hybrid DFT (HSE06) run on Pb3SeTe2 (Immm, no. 71) finished: calculated direct band gap = 0.969 eV
DFT-PBEsol run on ordered Sn0.5Ge2.5N4 (F-43m, no. 216), -0.8% biaxial strain in the (001) plane finished: calculated direct band gap = 1.790 eV